r2SCAN predicts that the (001) face of tetragonal barium molybdate(VI) has a surface energy of 0.43 J/m2.
r2SCAN predicts that the (110) face of tetragonal IrO₂ (iridium(IV) oxide) [P4₂/mnm] has a surface energy of 1.78 J/m2.
r2SCAN+rVV10 gives the (101) surface of AgSnTe2 [P4/mmm] (remark: perhaps lowered by a distortion) a surface energy of 0.48 J/m2.
r2SCAN predicts that the (010) surface of Gd3Si2O8Br [Ima2] has a surface energy of 1.03 J/m2.
r2SCAN gives the (10-10) face of hexagonal intermetallic Ca₂Au₇Al₃ [P-6m2] (remark: perhaps lowered by a distortion) a surface energy of 0.82 J/m2.
r2SCAN gives the (103) face of tetragonal intermetallic Pd₂CuBe [P4/mmm] a surface energy of 1.81 J/m2.
r2SCAN predicts that the (0001) face of rhombohedral Hf₄C₃O [R-3m] has a surface energy of 1.03 J/m2.
r2SCAN gives the (011) face of monoclinic Mg(IO₃)₂·H₂O [P2₁/c] a surface energy of 0.27 J/m2.